Crystal & Space group & Theory & Bulk modulus [GPa] \\
\hline
Ti2Al5Ag & Amm2 & GGA-PBEsol & 114 \\
monoclinic CuAgCdSiS$_2$Te$_2$ & C2, #5 & GGA-PBEsol & 59 \\
YNi4Sn & Cmmm & PET-OMat-S (machine-learned potential) & 132 \\
TiHfSb & I4mm & MACE-MPA-0 (machine-learned potential) & 134 \\
PdPtNi2GeSi & P4mm & GGA-PBEsol & 210 \\
tetragonal Mo$_2$TiC$_3$ (molybdenum titanium carbide) & I4/mmm, #139 & GGA-PBEsol & 326 \\
monoclinic La$_2$TlO$_4$F & C2/m, #12 & GGA-PBEsol & 120 \\
monoclinic HfTiSe$_2$Te$_2$ & P2/m, #10 & optB88-vdW & 31 \\